LuTiO3 (Cc, #9) by r2SCAN+U -> calculated density 7.50 g/cm³, ΔE vs. competing phases 34 meV/atom
BaNiN (Pnma, #62) by DFT (r2SCAN) -> max. atomic moment 0.49 μB, saturation magnetisation μ_0M_s 0.00 T, magnitude of the spin polarization at the Fermi level 0.00 %, energy by which FM order is favored over the best competing order -24 meV per magnetic atom
CuO2 (C2/c, #15) by r2SCAN+U -> largest altermagnetic band splitting 1.01 eV, mean altermagnetic spin-splitting energy ⟨ΔE⟩ 0.243 eV, energy of the lowest non-altermagnetic order relative to the lowest altermagnetic order 12.0 meV per magnetic atom
TlGeSe3 (P2_1/c, #14) by DFT (r2SCAN) -> V/N 32 Å³/atom
sulvanite Cu3NbTe4 (P-43m) by r2SCAN+rVV10 -> calculated density 6.40 g/cm³, cohesive energy per atom 3.98 eV atom⁻¹
Nb2Mn3Al (P6_3/mmc, #194) by DFT (r2SCAN) -> magnetic moment per atom 0.0 Bohr magnetons per atom
GdRuO3 (Pnma) by hybrid DFT (HSE06) -> heat of formation -2.3 eV atom⁻¹
LaTh2Os2Ga2 (Immm) by DFT (r2SCAN) -> calculated density 11.44 g/cm³, cohesive energy per atom 5.88 eV atom⁻¹, DOS at the Fermi level 0.84 per eV per atom
CsAgFeCrV2O9 (P21/m) by DFT (r2SCAN) -> V/N 16 Å³/atom
NaFeGe (Pmmn, #59) by DFT (r2SCAN) -> max. atomic moment 2.84 μB, saturation magnetisation μ_0M_s 0.00 T, magnitude of the spin polarization at the Fermi level 0.00 %, energy by which FM order is favored over the best competing order -167 meV per magnetic atom
TeS(10-10) surface (P3_121, #152) by r2SCAN+D4 -> IP 5.2 eV
Fe2P3O10Cl (Pc, #7) by DFT (r2SCAN) -> average discharge voltage to a 1.5 V cutoff vs. Li metal 2.73 V, specific capacity Q for Li at potentials ≥ 1.5 V 569 mAh/g, volume change on Li uptake down to 1.5 V 5 %, proportion of total capacity available from complete Fe reduction 71 %
W5Si2 (P4/nmm, #129), spin polarisation off by DFT (r2SCAN) -> V/N 15 Å³/atom
Al2SiO5 (C2/c, #15) by DFT (r2SCAN) -> calculated density 3.72 g/cm³, ΔE vs. competing phases 253 meV/atom, cohesive energy per atom 6.21 eV atom⁻¹ [measured: Al2SiO5 (andalusite, Pnnm): density 3.1 g/cm³]
Co2BeB(21-30) surface (P-6m2, #187) by DFT (r2SCAN) -> specific surface energy 2.1 J m-2
TiMn7Ni8As8 (F-43m, #216) by DFT (r2SCAN) -> heat of formation -0.5 eV atom⁻¹